## amorphous In-Ga-Zn oxide (In:Ga:Zn = 2:1:1), O atom (bonded to 2 In and 2 Zn at 2.00 to 2.44 Å), defect-free, quenched sample 6
HSE06 on r²SCAN geometries results
remark: such values missed their lab check; a learned potential made the glass
¹⁷O quadrupolar coupling constant C_Q: 3.52 MHz

## amorphous InGaZnO4 of low density (5.53 g/cm³), O atom (bonded to 3 In and 1 Zn at 2.15 to 2.19 Å), defect-free, quenched sample 8
r²SCAN with semicore states results
remark: such values missed their lab check; a learned potential made the glass
¹⁷O quadrupolar coupling constant C_Q: 4.78 MHz

## amorphous multicomponent oxide with In, Ga and Zn cations in a mole ratio of 2:1:2, O atom (bonded to 1 In, 1 Ga and 2 Zn; 3.65 Å from the defect) at interstitial H (charge -1; as a hydroxyl; nearest metals Ga at 2.5 Å, Ga at 2.6 Å, Zn at 2.7 Å, Zn at 2.7 Å and Zn at 3.0 Å)
DFT-r2SCAN results
remark: such values missed their lab check; a learned potential made the glass; it may ionize in a larger cell; metals trap two of the electrons, and in HSE06 such forms are almost never as stable as charge +1; includes a lasting rearrangement of the glass
¹⁷O quadrupolar coupling constant C_Q: 3.84 MHz
quadrupolar asymmetry: 0.64

## amorphous Ga2O3, O atom (bonded to 3 Ga; 2.92 Å from the defect) at an O vacancy holding one H (charge -1; as H on metal; the missing O was bonded to 3 Ga; nearest metals Ga at 1.3 Å, Ga at 1.6 Å, Ga at 2.6 Å, Ga at 3.5 Å and Ga at 3.5 Å)
HSE06 on r²SCAN geometries results
remark: such values missed their lab check; a learned potential made the glass; metals trap two of the electrons, and in HSE06 such forms are almost never as stable as charge +1
¹⁷O quadrupolar coupling constant C_Q: 6.69 MHz

## amorphous multicomponent oxide with In, Ga and Zn cations in a mole ratio of 1:1:4, O atom (bonded to 1 In, 2 Ga and 1 Zn; 3.97 Å from the defect) at an O vacancy holding one H (charge +1; as H on metal; the missing O was bonded to 1 In, 1 Ga and 1 Zn; nearest metals In at 1.8 Å, Zn at 2.5 Å, Ga at 2.6 Å, In at 3.2 Å and Zn at 3.4 Å)
LAK on r²SCAN geometries results
remark: such values missed their lab check; a learned potential made the glass; the sign means little, as η is near 1
¹⁷O quadrupolar coupling constant C_Q: -2.81 MHz

## amorphous In-Ga oxide (In:Ga = 1:5), O atom (bonded to 1 In and 2 Ga; to 2 In and 2 Ga without the defect; 2.44 Å from the defect) at an O vacancy holding two H (charge +2; as one H on metal and a hydroxyl; the missing O was bonded to 1 In and 3 Ga; nearest metals Ga at 1.9 Å, Ga at 2.2 Å, Ga at 2.3 Å, In at 2.5 Å and Ga at 3.6 Å)
HSE06 on r²SCAN geometries results
remark: such values missed their lab check; a learned potential made the glass
¹⁷O quadrupolar coupling constant C_Q: 3.51 MHz

## amorphous multicomponent oxide with In, Ga and Zn cations in a mole ratio of 3:1:2, O atom (bonded to 1 In, 2 Ga and 1 Zn at 2.01 to 2.15 Å), defect-free quenched configuration #3
r²SCAN with semicore states results
remark: such values missed their lab check; a learned potential made the glass
¹⁷O quadrupolar coupling constant C_Q: -2.75 MHz

## amorphous In-Ga-Zn oxide (In:Ga:Zn = 1:2:1), O atom (bonded to 1 Ga and 3 Zn; 3.49 Å from the defect) at interstitial H (charge -1; as a hydroxyl; nearest metals Ga at 2.5 Å, Ga at 2.6 Å, Ga at 2.6 Å, Ga at 2.6 Å and In at 2.6 Å)
DFT-r2SCAN results
remark: such values missed their lab check; a learned potential made the glass; metals trap two of the electrons, and in HSE06 such forms are almost never as stable as charge +1
¹⁷O quadrupolar coupling constant C_Q: 2.11 MHz
quadrupolar asymmetry: 0.79